{"compound": "Zr2Hf2SrLi6N8", "space_group": "R-3m, no. 166", "method": "r2SCAN meta-GGA", "energy of formation [eV per atom]": -1.4}
{"compound": "Mg4P2IBr", "space_group": "I-42m, no. 121", "method": "r²SCAN+rVV10", "density [g/cm³]": 2.71, "energy above competing phases [meV/atom]": 180, "cohesive energy [eV/atom]": 3.04}
{"compound": "ordered AlSb0.75As0.25", "space_group": "I-42m, no. 121", "method": "r²SCAN+rVV10", "bulk modulus [GPa]": 62}
{"compound": "In4Tl2AuCs2", "space_group": "I4/mmm, no. 139", "method": "PBEsol, for its lowest face", "surface energy [J/m²]": 0.07, "work function [eV]": 1.73}
{"compound": "zirconium silicon selenide", "space_group": "I4/mmm, no. 139", "method": "r²SCAN+rVV10", "bulk modulus [GPa]": 102, "experiment": "ZrSiSe (tetragonal P4/nmm): bulk modulus = 80 GPa (298 K, Birch-Murnaghan fit, B0' = 16, high-pressure synchrotron XRD)"}
{"compound": "Tl4In2Cr3HfTi2Se16", "space_group": "P-1", "method": "r2SCAN meta-GGA", "density [g/cm³]": 5.93, "energy above competing phases [meV/atom]": 49, "cohesive energy [eV/atom]": 3.73, "states at Fermi level [per eV per atom]": 0.30}
{"compound": "ordered BeTe0.25Se0.75", "space_group": "Pmm2, no. 25", "method": "r²SCAN+rVV10", "net moment [μB per atom]": 0.0}
{"compound": "Sr2CaWO6", "space_group": "P21/c", "method": "r²SCAN+rVV10", "energy of formation [eV per atom]": -3.1}